formula	case	theory	Wiberg index of the scissile Al–N bond to the leaving group	intrinsic atomic orbital (IAO) charge on the Al center [e]	q$_{IAO}$(leaving N) [e]
second transition state in the aqueous cleavage of the Al-N bond of AlCl2(H2O)-NHAl(OH)2(H2O) (a cluster model of AlN) by H2O2 (keeping its O-O bond)	3 further explicit waters, etchant at 1 mol/L, a path on which the metal first binds the new group; at this point: Al-N breaks	ωB97M-V/SMD//B3LYP-D4	0.09	1.21	-1.08